{"formula": "Gd₃RuO₇", "sg": "Cmc2₁, No. 36", "xc": "r2SCAN", "remark": "not an altermagnet", "spin polarisation of the current along its most favourable direction [%]": 0.00, "max. AM spin splitting [eV]": 0.00, "average altermagnetic (AM) splitting of opposite-spin bands [eV]": 0.000}
{"formula": "double perovskite La₂CoIrO₆", "xc": "r2SCAN+U", "remark": "not an altermagnet", "spin polarisation of the current along its most favourable direction [%]": 0.00, "max. AM spin splitting [eV]": 0.00, "average altermagnetic (AM) splitting of opposite-spin bands [eV]": 0.000}
{"formula": "Ti₂RuO₆", "sg": "P4̄2₁m, No. 113", "xc": "r2SCAN+U", "remark": "not an altermagnet, but too close in energy to one to be ranked", "spin polarisation of the current along its most favourable direction [%]": 0.00, "max. AM spin splitting [eV]": 0.00, "average altermagnetic (AM) splitting of opposite-spin bands [eV]": 0.000}
{"formula": "Cu₂SiO₄", "sg": "I4̄2m, No. 121", "xc": "r2SCAN+U", "remark": "not an altermagnet", "spin polarisation of the current along its most favourable direction [%]": 0.00, "max. AM spin splitting [eV]": 0.00, "average altermagnetic (AM) splitting of opposite-spin bands [eV]": 0.000}
{"formula": "La₂Cu₂O₅", "sg": "P2/c, No. 13", "xc": "r2SCAN+U", "remark": "not an altermagnet", "spin polarisation of the current along its most favourable direction [%]": 0.00, "max. AM spin splitting [eV]": 0.00, "average altermagnetic (AM) splitting of opposite-spin bands [eV]": 0.000}
{"formula": "FeGeAs", "sg": "Pmn21", "xc": "r2SCAN", "remark": "not an altermagnet", "spin polarisation of the current along its most favourable direction [%]": 0.00, "max. AM spin splitting [eV]": 0.00, "average altermagnetic (AM) splitting of opposite-spin bands [eV]": 0.000}
{"formula": "BaMn₂Sb₂", "sg": "I4/mmm, No. 139", "xc": "r2SCAN", "spin polarisation of the current along its most favourable direction [%]": 0.00, "max. AM spin splitting [eV]": 0.00, "average altermagnetic (AM) splitting of opposite-spin bands [eV]": 0.000}
{"formula": "Mn₃NiCu₂", "sg": "P4₂/mmc, No. 131", "xc": "r2SCAN", "remark": "not an altermagnet", "spin polarisation of the current along its most favourable direction [%]": 0.00, "max. AM spin splitting [eV]": 0.00, "average altermagnetic (AM) splitting of opposite-spin bands [eV]": 0.000}